A W_Cr center in NiPt2Cr in P4/mmm (12.5% W) was studied in r²SCAN, where its lattice constant a equals 3.846 Å, its lattice constant c equals 3.717 Å, its mean distance from the doped site to its 12 nearest neighbours equals 2.670 Å and its change in volume per atom equals 0.590 %.
Within PBEsol, Al2InAs3 in Pmn21 is found to have a longitudinal speed of sound in a polycrystal of 5.027 km/s, a transverse speed of sound in a polycrystal of 2.795 km/s and an elastic Debye temperature of 319.2 K.
Within r²SCAN, Co substituting for Rh in a sheet of RhAlCl6 (1 in 4) is found to have a substitution energy of 0.08 eV.
Within HSE06, the InSc2N(001) surface in Cmcm (9.0 Å film) is found to have a calculated band gap of 0.00 eV.
Within r2SCAN+rVV10, the Ni4PtFe2(010) surface in Cm (3.9 Å film) is found to have a work function of 4.46 eV.
Al4Co5Nb in P4/mmm was studied in PBEsol, where its density of states within about 0.4 eV of the Fermi level equals 0.505 states/eV per atom.
A Ge_Mg center (6-fold site) in Mg2SiO4 in Cmc21 (1 in 20) was studied in r²SCAN, where its substitution energy equals 6.03 eV.
A Pd_Cu center in InCuPtMg in F-43m (1 in 8) was studied in r²SCAN, where its density of states within about 0.4 eV of the Fermi level equals 0.299 states/eV per atom.
Within r²SCAN, a neutral V_Sb center (site 3 of 3) in Al5GaAs3Sb3 in Pm (24-atom cell) (remark: doubtful) is found to have a net spin moment of the cell of 0.334 μB and a largest spin moment on one atom of 0.050 μB.
Within r²SCAN, a neutral V_Se center (site 3 of 4) in Hg4CdSSe4 in Imm2 (30-atom cell, from the pure elements) is found to have a formation energy of 1.94 eV.
Within r²SCAN, a neutral V_Ni center (site 1 of 5) in Ni5Fe in Amm2 (36-atom cell, Fe-rich) is found to have a formation energy of 1.44 eV.
A (100) film of SrPd2InSn (about 9 Å thick (on the ordered crystal's own axes), with Ge for the outermost Sn) was studied in HSE06, where its calculated band gap equals 0.00 eV.
Ni2Pt5Fe3 in P2/m was studied in PBEsol+DMFT, where its largest lasting moment of a d shell in the paramagnet equals 2.765 μB and its largest instantaneous moment of a d shell equals 2.945 μB.
Within HISS, the Sn3Pd2RhYLa2(010) surface in Amm2 (19.6 Å film) is found to have a calculated band gap of 0.00 eV.
the perovskite VGdO3(100) surface (5.6 Å film) was studied in r²SCAN (remark: not the ground state), where its ionization energy equals 3.17 eV.
Within r²SCAN, a S_O center in OsCs2O2F4 in I4/mmm (1 in 8) is found to have a calculated widest gap near the Fermi level of 1.131 eV and a calculated gap between filled and empty levels of 1.131 eV.